Q: What does r2SCAN give for monoclinic Ba2CdB2O6 (C2/m) (+2% uniaxial strain parallel to [010])?
A: The distance from Ba to its farthest first-shell neighbor is 2.921 angstrom and the avg. transverse strain εT is -0.739 %.

Q: What does HSE06 give for monoclinic BaCuBSe3 (C2/m) (4 GPa)?
A: The distance from Ba to its farthest first-shell neighbor is 4.145 angstrom and the volume change is -11.70 %.

Q: What does r2SCAN give for orthorhombic Ba5P4 (Cmce) (biaxially strained by +1.5% in the (001) plane)?
A: The distance from Ba to its farthest first-shell neighbor is 4.046 angstrom and the lattice strain perpendicular to the (001) planes is -0.866 %.

Task: estimate the r2SCAN result for orthorhombic Ba2Tl2O5 (Ima2) (biaxially strained by +2.4% in the (001) plane).
Answer: distance from Ba to its farthest first-shell neighbor 2.998 angstrom and lattice strain perpendicular to the (001) planes -2.313 %

Q: What does r2SCAN give for orthorhombic Ba2SrO3 (Immm) (-1.5% uniaxial strain parallel to [010])?
A: The distance from Ba to its farthest first-shell neighbor is 2.844 angstrom and the avg. transverse strain εT is 0.396 %.

Task: estimate the r2SCAN result for orthorhombic BaCaGa4O8 (Imm2).
Answer: distance from Ba to its farthest first-shell neighbor 3.024 angstrom

Q: What does r2SCAN give for Ba4SbICl4 (Cm) (+1.5% uniaxial strain along [010])?
A: The distance from Ba to its farthest first-shell neighbor is 3.779 angstrom.

Q: What does HSE06 give for orthorhombic BaZnTe2O7 (Ama2) (biaxially strained by -2% in the (001) plane)?
A: The distance from Ba to its farthest first-shell neighbor is 2.964 angstrom and the lattice strain perpendicular to the (001) planes is 0.780 %.

Q: What does r2SCAN give for Ba2Sr3Pd (Immm)?
A: The distance from Ba to its farthest first-shell neighbor is 4.808 angstrom.

Q: What does r2SCAN give for orthorhombic BaMg2O3 (Immm) (biaxially strained by -0.8% in the (100) plane)?
A: The distance from Ba to its farthest first-shell neighbor is 2.920 angstrom and the lattice strain perpendicular to the (100) planes is 0.849 %.

Q: What does r2SCAN give for monoclinic Ba3Mg2As4 (C2/m) (3 GPa)?
A: The distance from Ba to its farthest first-shell neighbor is 3.572 angstrom and the volume change is -6.005 %.

Q: What does r2SCAN give for monoclinic Ba3MoO6 (C2/m) (biaxially strained by +2% in the (010) plane)?
A: The distance from Ba to its farthest first-shell neighbor is 2.825 angstrom and the lattice strain perpendicular to the (010) planes is -1.890 %.